[transition-state theory on RPBE with r2SCAN+rVV10's prefactor] single Rh adatom at a close-packed step of Cu(100) (remark: the same calculation in r2SCAN+rVV10 missed its lab check on barriers; the adatom is metastable, as it's lower once it enters or rearranges the surface): rate per path of descending the step by a hop (25 °C) = 3.3e-11 s⁻¹, rate per path of descending the step by a hop (100 °C) = 1.5e-06 s⁻¹, rate per path of descending the step by a hop (250 °C) = 0.30 s⁻¹, rate per path of descending the step by a hop (400 °C) = 270 s⁻¹
[transition-state theory on RPBE with r2SCAN+rVV10's prefactor] single Ir adatom at an A-type step on Ir(111) with Mg in every other edge site (remark: the same calculation in r2SCAN+rVV10 missed its lab check on barriers; the adatom is metastable, as it's lower once it enters or rearranges the surface; the added element's arrangement is assumed): rate per path of descending the step by a hop (25 °C) = 0.00017 s⁻¹, rate per path of descending the step by a hop (100 °C) = 0.30 s⁻¹, rate per path of descending the step by a hop (250 °C) = 1500 s⁻¹, rate per path of descending the step by a hop (400 °C) = 170000 s⁻¹
[transition-state theory on PBEsol] single Rh adatom at an A-type step on Rh(111) with Ru in every other edge site (remark: the same calculation in r2SCAN+rVV10 missed its lab check on barriers; the added element's arrangement is assumed): rate per path of descending the step by a hop (25 °C) = 250 s⁻¹, rate per path of descending the step by a hop (100 °C) = 25000 s⁻¹, rate per path of descending the step by a hop (250 °C) = 4.9e+06 s⁻¹, rate per path of descending the step by a hop (400 °C) = 8.9e+07 s⁻¹
[transition-state theory on RPBE with PBEsol's prefactor] a single Rh adatom at an A step (with a square microfacet) of Ru(0001) (remark: the same calculation in r2SCAN+rVV10 missed its lab check on barriers): rate per path of descending the step by a hop (25 °C) = 0.35 s⁻¹, rate per path of descending the step by a hop (100 °C) = 140 s⁻¹, rate per path of descending the step by a hop (250 °C) = 120000 s⁻¹, rate per path of descending the step by a hop (400 °C) = 5.4e+06 s⁻¹